r²SCAN+rVV10 run on low-cristobalite SiO₂(101) carrying 4.9 single (Q³) SiOH groups per 100 Å², reaction Zn-O-H* + ZnEt2 → Zn-O-ZnEt* + C2H6 (next cycle's ligand exchange; following O-H* + ZnMe2 → O-ZnMe* + CH4 and then O-ZnMe* + H2O → O-Zn(OH)* + CH4; the grafted Zn is bonded to one O and one OH of the surface), slab area 1.63 nm² per cell (remark: not checked against measurements; the reference surface relaxed to a lower form) finished: adsorption energy before reaction (negative if bound) = -0.76 eV, reaction energy (from the separated reactants to the separated products) = -1.14 eV, reaction energy (from the separated reactants to the adsorbed products, before desorption) = -1.22 eV, desorption energy of the gaseous product = 0.09 eV